Computed values

When the reaction Si3H8(g) + H* → SiH3* + Si2H6(g) (exchange with a surface group; the molecule's Si atom gives one of its own H atoms to the leaving group, and takes the surface's) at a surface Si atom on H-terminated Si(001)-(2×1) under +3.0% biaxial strain (2.51 nm² cell) is calculated with transition-state theory on HSE06-D3(BJ)//r2SCAN+rVV10 (remark: not checked against measurements), the log10 of the rate in s⁻¹ per unoccupied site for gas-phase reactant at 1 Torr crossing the barrier at 400 °C is -8.2, the log10 of the rate in s⁻¹ per unoccupied site for gas-phase reactant at 1 Torr crossing the barrier at 600 °C is -6.0, the log10 of the rate in s⁻¹ per unoccupied site for gas-phase reactant at 1 Torr crossing the barrier at 800 °C is -4.6, the log10 of the rate in s⁻¹ per unoccupied site for gas-phase reactant at 1 Torr crossing the barrier at 1000 °C is -3.6, the base-10 logarithm of the rate constant (s⁻¹) at 400 °C, with the adsorbed state as the initial state is -1.0 and the base-10 logarithm of the rate constant (s⁻¹) at 600 °C, with the adsorbed state as the initial state is 2.1. We ran transition-state theory on HSE06-D3(BJ)//r2SCAN+rVV10 on the reaction O-H* + BMe3 → O-BMe2* + CH4 (first ligand exchange) on OH-terminated α-cristobalite SiO2(101) with 4.9 OH nm⁻² as single silanols (1.63 nm² cell) (remark: r2SCAN+rVV10 missed its lab check on barriers) and found that its log10 of the gas-surface reaction rate per available site (s⁻¹) at a reactant partial pressure of 1 Torr and 100 °C is -7.2, its log10 of the gas-surface reaction rate per available site (s⁻¹) at a reactant partial pressure of 1 Torr and 200 °C is -5.7, its log10 of the gas-surface reaction rate per available site (s⁻¹) at a reactant partial pressure of 1 Torr and 300 °C is -4.6, its log10 of the gas-surface reaction rate per available site (s⁻¹) at a reactant partial pressure of 1 Torr and 400 °C is -3.9, its log_10 k(100 °C) for barrier crossing by the adsorbed reactant (k in s⁻¹) is -0.5 and its log_10 k(200 °C) for barrier crossing by the adsorbed reactant (k in s⁻¹) is 1.9. When the reaction GeH4(g) → GeH3* + H* (dissociative adsorption) at the two atoms of one dimer (bare Ge and bare Ge) on clean Ge(001)-(2×1) surface (2.56 nm² cell) is calculated with transition-state theory on HSE06-D3(BJ)//r2SCAN+rVV10 (remark: r2SCAN+rVV10 missed its lab check on barriers), the log10 of the rate in s⁻¹ per unoccupied site for gas-phase reactant at 1 Torr crossing the barrier at 300 °C is 0.8, the log10 of the rate in s⁻¹ per unoccupied site for gas-phase reactant at 1 Torr crossing the barrier at 400 °C is 1.2, the log10 of the rate in s⁻¹ per unoccupied site for gas-phase reactant at 1 Torr crossing the barrier at 500 °C is 1.5, the base-10 logarithm of the rate constant (s⁻¹) at 300 °C, with the adsorbed state as the initial state is 6.4, the base-10 logarithm of the rate constant (s⁻¹) at 400 °C, with the adsorbed state as the initial state is 7.3 and the base-10 logarithm of the rate constant (s⁻¹) at 500 °C, with the adsorbed state as the initial state is 7.9. When the reaction SiH2Cl2(g) → SiHCl2* + H* (dissociative adsorption; SiHCl2 goes to the Ge atom and H to the Si atom) at two bonded surface atoms (bare Si and bare Ge) on otherwise H-terminated Si(110) (1.25 nm² cell) is calculated with transition-state theory on r2SCAN+rVV10 (remark: this method missed its lab check on barriers), the log10 of the rate in s⁻¹ per unoccupied site for gas-phase reactant at 1 Torr crossing the barrier at 400 °C is 0.9, the log10 of the rate in s⁻¹ per unoccupied site for gas-phase reactant at 1 Torr crossing the barrier at 600 °C is 0.9, the log10 of the rate in s⁻¹ per unoccupied site for gas-phase reactant at 1 Torr crossing the barrier at 800 °C is 1.0, the log10 of the rate in s⁻¹ per unoccupied site for gas-phase reactant at 1 Torr crossing the barrier at 1000 °C is 1.1, the base-10 logarithm of the rate constant (s⁻¹) at 400 °C, with the adsorbed state as the initial state is 9.2 and the base-10 logarithm of the rate constant (s⁻¹) at 600 °C, with the adsorbed state as the initial state is 9.7. When the reaction C3H8(g) → CH(CH3)2* + H* (dissociative adsorption) at two neighbouring top atoms (bare C and bare C) on 4H-SiC(000-1) that is otherwise covered with H (0.98 nm² cell) is calculated with transition-state theory on r2SCAN+rVV10 (remark: this method missed its lab check on barriers; a lower path may exist; a spin crossing wasn't calculated), the log10 of the rate in s⁻¹ per unoccupied site for gas-phase reactant at 1 Torr crossing the barrier at 1100 °C is 2.3, the log10 of the rate in s⁻¹ per unoccupied site for gas-phase reactant at 1 Torr crossing the barrier at 1350 °C is 2.5 and the log10 of the rate in s⁻¹ per unoccupied site for gas-phase reactant at 1 Torr crossing the barrier at 1600 °C is 2.6. When the reaction N-BCl2* + NH3 → N-BCl(NH2)* + HCl (co-reactant's ligand exchange; following N-H* + BCl3 → N-BCl2* + HCl; the grafted B is bonded to one NH of the surface) on β-Si3N4 (0001) surface with NH2 and NH densities of 6.0 and 6.0 nm⁻², respectively (1.50 nm² cell) is calculated with transition-state theory on ωB97M-V//r2SCAN+rVV10 (remark: r2SCAN+rVV10 missed its lab check on barriers; the products lie above the transition state), the log10 of the rate in s⁻¹ per unoccupied site for gas-phase reactant at 1 Torr crossing the barrier at 300 °C is 4.6, the log10 of the rate in s⁻¹ per unoccupied site for gas-phase reactant at 1 Torr crossing the barrier at 400 °C is 4.1, the base-10 logarithm of the rate constant (s⁻¹) at 100 °C, with the adsorbed state as the initial state is 8.0, the base-10 logarithm of the rate constant (s⁻¹) at 200 °C, with the adsorbed state as the initial state is 9.1, the base-10 logarithm of the rate constant (s⁻¹) at 300 °C, with the adsorbed state as the initial state is 9.8 and the base-10 logarithm of the rate constant (s⁻¹) at 400 °C, with the adsorbed state as the initial state is 10.3.